indium titanium fluoride (In2TiF6) (space group C2/m) by optB88-vdW (remark: doubtful: it relaxed to a cell whose proportions differ from the given one's by over 8%) => lowest zone-center optical phonon frequency (negative if imaginary) -36.69 cm-1
Sn3GeS2Se6 (space group P3m1) by r2SCAN+D3(BJ) => a 3.728 Å, c-axis lattice parameter 24.53 Å, calculated density 5.435 g/cc, mean distance to the closest neighbouring atom 2.632 Å, minimum first-shell coordination distance d_min of Ge 2.598 Å, longest Ge bond length in the first coordination shell 2.600 Å
cesium rubidium copper oxide (CsRb3Cu2O4) (space group Amm2) by PBEsol+U => electronic density of states near the Fermi level (within about 0.2 eV) 0.734 states/eV per atom, spin polarisation in the vicinity of the Fermi level -99.98 %, highest spin moment of any atom 0.306 μ_B
K2SnTeO6 (space group R3) by SevenNet-l3i5 (machine-learned potential) => mean atomic volume 16.2 Å³/atom
Rh4Ni (space group I4/m), at 2.5 GPa by MACE-MPA-0 (machine-learned potential) (remark: without LO-TO splitting) => highest phonon wavenumber at q = 0 (without LO–TO splitting) 202 cm-1
beryllium zinc cadmium selenide (BeZnCd4Se6) (space group Cm) by HSE06 => computed smallest valence-to-conduction band gap at the same k-point 2.012 eV, hole conductivity effective mass (directional harmonic mean) 0.345 m0, G_VRH 21.84 GPa, E_VRH 58.00 GPa, νH 0.328, longitudinal wave velocity of the polycrystalline aggregate 3.969 km/s
hafnium titanium tin oxide (HfTiSnO6) (space group P312), 4.5 GPa by PBEsol => computed bandgap energy 2.12 eV
rutile hafnium oxide, biaxially strained by +2% in the (001) plane by PBEsol => E_strain 11.03 meV/atom, mean biaxial stress (tension positive) 7.270 GPa